First-principles data

1. Pt5 Se8 Te2 (space group P3m1), Cl replacing Se (site 2 of 8), substitution level 1/32: DFT-r2SCAN DOS within ~0.4 eV of E_F 0.313 states/eV per atom
2. Ag3 In2 Sn2 (space group C2/m), (001) face, thickness t = 9.6 Å: r2SCAN+SOC theoretical band gap E_g 0.00 eV
3. SrCa2Zn2Ga2 (space group R-3m), (11-20) surface, 9.0 Å film: DFT (LDA) E_vac − E_F 2.83 eV
4. Y4Sb3S (space group Cmmm): DFT-r2SCAN DOS within ~0.4 eV of E_F 0.261 states/eV per atom
5. Ag1 Au1 Sc1 (space group P4/mmm): SevenNet-0 (machine-learned potential) enthalpy of formation -0.61 eV atom⁻¹
6. Ti2Cr2Al7Ga5 (space group I-42m): DFT-r2SCAN (remark: doubtful: it includes the strain energy of another functional's geometry) enthalpy of formation -0.30 eV atom⁻¹
7. MnCo2Sn (space group Fm-3m), Pb substituting for Mn, 1 in 8: DFT-PBEsol lattice constant a 5.957 Å, doped-site bond distance d_avg, averaged over the 8 nearest neighbours 2.623 Å, relative change in volume per atom 2.930 %
8. Ba1 S3 Te1 (space group Pnma): DFT-PBEsol enthalpy of formation -0.94 eV atom⁻¹